crystal & space group & theory & result \\
\hline
orthorhombic Cu₃Au₂Zn₈ & No. 65 & DFT (r2SCAN) & Cu-3d N(EF) per eV per Cu atom 0.067; Au-5d N(EF) per eV per Au atom 0.050; Zn-3d N(EF) per eV per Zn atom 0.006 \\
triclinic LaFeSi₂ & No. 2 & DFT (r2SCAN) & La-5d N(EF) per eV per La atom 0.37; La-4f N(EF) per eV per La atom 0.073; Fe-3d N(EF) per eV per Fe atom 0.74; Si-3p N(EF) per eV per Si atom 0.16 \\
orthorhombic Gd₂FeCo₂ & No. 71 & DFT (r2SCAN) & Gd-5d N(EF) per eV per Gd atom 0.47; Gd-4f N(EF) per eV per Gd atom 0.014; Fe-3d N(EF) per eV per Fe atom 0.63; Co-3d N(EF) per eV per Co atom 0.60 \\
monoclinic Cu₅In & No. 12 & DFT (r2SCAN) & Cu-3d N(EF) per eV per Cu atom 0.094; In-5s N(EF) per eV per In atom 0.097; In-5p N(EF) per eV per In atom 0.45 \\
tetragonal ErNi₂Ge₂ & No. 139 & DFT (r2SCAN) & Er-5d N(EF) per eV per Er atom 0.65; Ni-3d N(EF) per eV per Ni atom 0.75; Ge-4s N(EF) per eV per Ge atom 0.038; Ge-4p N(EF) per eV per Ge atom 0.31 \\
YIr2GaSi & P4/nmm & DFT (r2SCAN) & Y-4d N(EF) per eV per Y atom 0.71; Ir-5d N(EF) per eV per Ir atom 0.42; Ga-4s N(EF) per eV per Ga atom 0.049; Ga-4p N(EF) per eV per Ga atom 0.59; Si-3p N(EF) per eV per Si atom 0.24 \\
monoclinic Ta₂Nb₄Ga₃C₃ & No. 15 & DFT (r2SCAN) & Ta-5d N(EF) per eV per Ta atom 0.60; Nb-4d N(EF) per eV per Nb atom 0.75; Ga-4s N(EF) per eV per Ga atom 0.004; Ga-4p N(EF) per eV per Ga atom 0.14; C-2p N(EF) per eV per C atom 0.065 \\
trigonal copper gallium diselenide (CuGaSe₂) & No. 156 & DFT (r2SCAN) & Cu-3d N(EF) per eV per Cu atom 0.20; Ga-4s N(EF) per eV per Ga atom 0.037; Ga-4p N(EF) per eV per Ga atom 0.030; Se-4p N(EF) per eV per Se atom 0.13 \\
Mg6Ag5Al & Immm & DFT (r2SCAN) & Ag-4d N(EF) per eV per Ag atom 0.024; Al-3p N(EF) per eV per Al atom 0.44 \\
orthorhombic TiPdIn₂ & No. 63 & DFT (r2SCAN) & Ti-3d N(EF) per eV per Ti atom 0.93; Pd-4d N(EF) per eV per Pd atom 0.12; In-5s N(EF) per eV per In atom 0.020; In-5p N(EF) per eV per In atom 0.14 \\
ScZrMo2C3 & Cm & DFT (r2SCAN) & Sc-3d N(EF) per eV per Sc atom 0.34; Zr-4d N(EF) per eV per Zr atom 0.44; Mo-4d N(EF) per eV per Mo atom 0.57; C-2p N(EF) per eV per C atom 0.14 \\
tetragonal AgSbSeS & No. 123 & DFT (r2SCAN) & Ag-4d N(EF) per eV per Ag atom 0.13; Sb-5s N(EF) per eV per Sb atom 0.015; Sb-5p N(EF) per eV per Sb atom 0.29; Se-4p N(EF) per eV per Se atom 0.28; S-3p N(EF) per eV per S atom 0.11 \\
orthorhombic LaNiCu₂Ga & No. 44 & DFT (r2SCAN) & La-5d N(EF) per eV per La atom 0.58; La-4f N(EF) per eV per La atom 0.098; Ni-3d N(EF) per eV per Ni atom 0.51; Cu-3d N(EF) per eV per Cu atom 0.11; Ga-4s N(EF) per eV per Ga atom 0.058; Ga-4p N(EF) per eV per Ga atom 0.66 \\
tetragonal YFe₄As₂ & No. 136 & DFT (r2SCAN) & Y-4d N(EF) per eV per Y atom 0.30; Fe-3d N(EF) per eV per Fe atom 0.57; As-4s N(EF) per eV per As atom 0.014; As-4p N(EF) per eV per As atom 0.11 \\
monoclinic Ba₂PdBi₂ & No. 12 & r2SCAN+rVV10 & Ba-5d N(EF) per eV per Ba atom 0.40; Pd-4d N(EF) per eV per Pd atom 0.23; Bi-6s N(EF) per eV per Bi atom 0.034; Bi-6p N(EF) per eV per Bi atom 0.53 \\
Ba2YPtO6 & Fm-3m & DFT (r2SCAN) & Ba-5d N(EF) per eV per Ba atom 0.089; Y-4d N(EF) per eV per Y atom 0.037; Pt-5d N(EF) per eV per Pt atom 1.69; O-2p N(EF) per eV per O atom 0.43 \\
Gd3Au4Al2 & C2/m & DFT (r2SCAN) & Gd-5d N(EF) per eV per Gd atom 0.71; Gd-4f N(EF) per eV per Gd atom 0.052; Au-5d N(EF) per eV per Au atom 0.070; Al-3p N(EF) per eV per Al atom 0.55 \\
Y4MgAgZn2 & R-3m & DFT (r2SCAN) & Y-4d N(EF) per eV per Y atom 1.04; Ag-4d N(EF) per eV per Ag atom 0.064; Zn-3d N(EF) per eV per Zn atom 0.014 \\
monoclinic Y₃Cu₄Al₇ & No. 12 & DFT (r2SCAN) & Y-4d N(EF) per eV per Y atom 0.73; Cu-3d N(EF) per eV per Cu atom 0.095; Al-3p N(EF) per eV per Al atom 0.25 \\
monoclinic Y₃Ga₄Ge₂ & No. 12 & DFT (r2SCAN) & Y-4d N(EF) per eV per Y atom 0.49; Ga-4s N(EF) per eV per Ga atom 0.013; Ga-4p N(EF) per eV per Ga atom 0.14; Ge-4s N(EF) per eV per Ge atom 0.009; Ge-4p N(EF) per eV per Ge atom 0.10 \\
orthorhombic Pd₃Ge & No. 71 & DFT (r2SCAN) & Pd-4d N(EF) per eV per Pd atom 0.33; Ge-4s N(EF) per eV per Ge atom 0.11; Ge-4p N(EF) per eV per Ge atom 0.38 \\
orthorhombic Mg₂Pd₅Si₃ & No. 36 & DFT (r2SCAN) & Pd-4d N(EF) per eV per Pd atom 0.20; Si-3p N(EF) per eV per Si atom 0.44 \\
Au2F & C2 & DFT (r2SCAN) & Au-5d N(EF) per eV per Au atom 0.24; F-2p N(EF) per eV per F atom 0.12 \\
orthorhombic HfCrB₂ & No. 38 & DFT (r2SCAN) & Hf-5d N(EF) per eV per Hf atom 0.062; Cr-3d N(EF) per eV per Cr atom 0.20; B-2p N(EF) per eV per B atom 0.012 \\